First-principles data

1. ScAg2CoF7 (Imma): HSE06 (remark: not the ground state; doubtful: the result may owe much to the strain of another method's geometry) computed widest gap near the Fermi level 2.794 eV, computed gap between filled and empty levels 2.794 eV
2. tetragonal CdHgS2 (#122), In on the Cd site (In_Cd), site fraction 1/8: HSE06 computed widest gap near the Fermi level 1.062 eV, computed gap between filled and empty levels 0.000 eV
3. triclinic H4MnPO5F (#2), neutral H monovacancy (V_H) (site 3 of 4), 24 atoms/cell: N12-SX (remark: doubtful) computed widest gap near the Fermi level 2.366 eV
4. rhombohedral LiAgPb2Cl6 (#146), neutral interstitial O (O_i), 40 atoms/cell: r²SCAN0 computed widest gap near the Fermi level 5.120 eV, computed gap between filled and empty levels 5.120 eV
5. kesterite-type copper zinc tin selenide: M05-2X computed widest gap near the Fermi level 3.451 eV, computed gap between filled and empty levels 3.451 eV [lab value: band gap 1.0 eV (direct)]
6. orthorhombic Si2CN4 (#41), Rh on the Si site (Rh_Si), doped with 12.5% rhodium: PBEsol computed widest gap near the Fermi level 1.338 eV, computed gap between filled and empty levels 0.080 eV
7. trigonal CsFeMo2O8 (#164): HISS (remark: not the ground state) computed widest gap near the Fermi level 4.506 eV, computed gap between filled and empty levels 4.506 eV, largest spin moment on one atom 4.273 μB
8. Ga6Se5S (P3m1), neutral Ga vacancy (site 6 of 6), 36-atom cell: HSE06+D3(BJ) computed widest gap near the Fermi level 0.454 eV, computed gap between filled and empty levels 0.000 eV
9. 2H-ScCuO2 (#194), Si on the O site (Si_O), doped with 6.25% silicon: HSE06 computed widest gap near the Fermi level 1.445 eV, computed gap between filled and empty levels 0.657 eV [lab value: undoped ScCuO2 (phase not stated): optical gap 3.3 eV]
10. monoclinic Ba2ZnO2Cl2 (#12): PBEsol computed widest gap near the Fermi level 3.941 eV, computed gap between filled and empty levels 3.941 eV
11. Ga6N5P (R3): r²SCAN+D3(BJ)-ATM computed widest gap near the Fermi level 1.637 eV, computed gap between filled and empty levels 1.637 eV
12. trigonal SrBeSbH (#156), As on the Sb site (As_Sb), site fraction 1/9: HSE06 computed widest gap near the Fermi level 1.990 eV, computed gap between filled and empty levels 1.990 eV
13. triclinic Ca5H5BrCl9 (#1), middle dopant pair: HISS+SOC computed widest gap near the Fermi level 7.633 eV, computed gap between filled and empty levels 7.633 eV
14. monoclinic Sr8Ta4PN11 (#5): MS-B86bl computed widest gap near the Fermi level 2.299 eV, computed gap between filled and empty levels 2.299 eV
15. rhombohedral Sb2Se2Te (#160): LDA computed widest gap near the Fermi level 0.447 eV, computed gap between filled and empty levels 0.447 eV
16. rhombohedral Sc7NiI12 (#148): r2SCAN computed widest gap near the Fermi level 0.460 eV, computed gap between filled and empty levels 0.291 eV